Simulation summary

1. Nb2AuAl3 (space group P63/mmc, no. 194): DFT (r2SCAN) energy width of the hyperbolic regime 0.00 eV, C*ab 2, L* 79, CIE a* -1, color coordinate b* 2, smallest eigenvalue of the plasma frequency tensor 1.93 eV
2. Hf2NbGe2 (space group P4/mbm): DFT (r2SCAN) energy width of the hyperbolic regime 0.00 eV, C*ab 2, L* 73, CIE a* 1, color coordinate b* 2, smallest eigenvalue of the plasma frequency tensor 3.35 eV
3. Hg8In (space group I4/mmm, no. 139): DFT (r2SCAN) energy width of the hyperbolic regime 0.00 eV, C*ab 5, L* 86, CIE a* -2, color coordinate b* -5, smallest eigenvalue of the plasma frequency tensor 6.80 eV
4. CuAlOTe (space group P4/nmm, no. 129): DFT (r2SCAN) energy width of the hyperbolic regime 0.14 eV, C*ab 11, L* 63, CIE a* 0.00, color coordinate b* -11, smallest eigenvalue of the plasma frequency tensor 1.46 eV
5. Pd4Te (space group Fdd2, no. 43): DFT (r2SCAN) energy width of the hyperbolic regime 0.00 eV, C*ab 6, L* 80, CIE a* -2, color coordinate b* 6, smallest eigenvalue of the plasma frequency tensor 2.98 eV
6. Nb4Co2N (space group Fd-3m, no. 227): DFT (r2SCAN) energy width of the hyperbolic regime 0.00 eV, C*ab 4, L* 78.2, CIE a* 3, color coordinate b* 3, smallest eigenvalue of the plasma frequency tensor 1.54 eV
7. Hf2S (space group Pnnm): DFT (r2SCAN) energy width of the hyperbolic regime 0.00 eV, C*ab 1, L* 77, CIE a* -1, color coordinate b* 1, smallest eigenvalue of the plasma frequency tensor 1.50 eV
8. Mn4FeGe (space group Cmmm, no. 65): DFT (r2SCAN) energy width of the hyperbolic regime 0.08 eV, C*ab 6, L* 81, CIE a* -1, color coordinate b* 5, smallest eigenvalue of the plasma frequency tensor 0.89 eV
9. Mg2ZrIn4 (space group I4/mmm, no. 139): DFT (r2SCAN) energy width of the hyperbolic regime 0.00 eV, C*ab 1, L* 88, CIE a* 0.00, color coordinate b* -1, smallest eigenvalue of the plasma frequency tensor 4.08 eV
10. Pm4HgS2 (space group P63/mmc): r2SCAN+rVV10 energy width of the hyperbolic regime 0.00 eV, C*ab 10, L* 77, CIE a* -3, color coordinate b* 9, smallest eigenvalue of the plasma frequency tensor 1.77 eV
11. ZrTiCo (space group Imma): DFT (r2SCAN) energy width of the hyperbolic regime 0.00 eV, C*ab 2, L* 81, CIE a* 0.00, color coordinate b* 2, smallest eigenvalue of the plasma frequency tensor 3.11 eV
12. Cu7Al (space group Fm-3m, no. 225): DFT (r2SCAN) energy width of the hyperbolic regime 0.00 eV, C*ab 11, L* 85, CIE a* 2, color coordinate b* 11, smallest eigenvalue of the plasma frequency tensor 7.91 eV
13. Mo5B3 (space group I4/mcm, no. 140): DFT (r2SCAN) energy width of the hyperbolic regime 0.00 eV, C*ab 8, L* 78, CIE a* 3, color coordinate b* 7, smallest eigenvalue of the plasma frequency tensor 5.47 eV
14. ScTiAs (space group I4/mmm, no. 139): DFT (r2SCAN) energy width of the hyperbolic regime 0.00 eV, C*ab 8, L* 73.6, CIE a* 1, color coordinate b* 8, smallest eigenvalue of the plasma frequency tensor 1.91 eV
15. eta-Zr3V3N: DFT (r2SCAN) energy width of the hyperbolic regime 0.00 eV, C*ab 2, L* 80, CIE a* 1, color coordinate b* 2, smallest eigenvalue of the plasma frequency tensor 1.38 eV
16. NdIrGeSi (space group Cmcm, no. 63): DFT (r2SCAN) energy width of the hyperbolic regime 0.00 eV, C*ab 9, L* 74, CIE a* -1, color coordinate b* 9, smallest eigenvalue of the plasma frequency tensor 3.07 eV